Simulation summary

amorphous GaZnO_x (Ga/Zn = 2/1), Ga atom (bonded to 4 O; 3.31 Å from the defect) at an O vacancy (charge 0; the missing O was bonded to 3 Ga; nearest metals Ga at 1.4 Å, Ga at 2.2 Å, Ga at 2.8 Å, Zn at 3.3 Å and Ga at 3.3 Å) by r2SCAN (remark: not checked against measurements; a learned potential made the glass; with the core hole its sign may differ) -> initial-state ΔBE(Ga 1s) vs. the Ga mean in the defect-free film 0.61 eV, Ga 1s binding energy shift without final-state effects, relative to the same atom in the absence of the defect 0.24 eV
reaction TiCl4(g) + 2 SiH3CH3(g) → TiSi2(s) + 2 CH4(g) + 4 HCl(g), per TiCl4 consumed by optB88-vdW//rev-vdW-DF2 (remark: this method missed its lab check, putting depositions too far uphill) -> ΔE_rxn (electronic) 2.89 eV, free energy change of the reaction at 200 °C, 1 bar of each gas 1.36 eV, free energy change of the reaction at 300 °C, 1 bar of each gas 1.03 eV, free energy change of the reaction at 400 °C, 1 bar of each gas 0.71 eV